DFT results

| Compound | Functional | Remark | Base-10 logarithm of the per-site forward rate constant in s⁻¹ at 200 °C and unit coverages | Base-10 logarithm of the per-site forward rate constant in s⁻¹ at 300 °C and unit coverages | Base-10 logarithm of the per-site forward rate constant in s⁻¹ at 400 °C and unit coverages | log10 of the backward rate constant in site⁻¹ s⁻¹ at 300 °C and unit coverages |
|---|---|---|---|---|---|---|
| CH2CHC(O)CHCC* + O* -> CHCHC(O)CHCC* + OH* on Rh (211) | harmonic transition-state theory on r2SCAN+rVV10//rev-vdW-DF2 | the same calculation in rev-vdW-DF2 missed its lab check on barriers; the slab's lower magnetic state isn't used | -0.5 | 1.8 | 3.5 | 1.0 |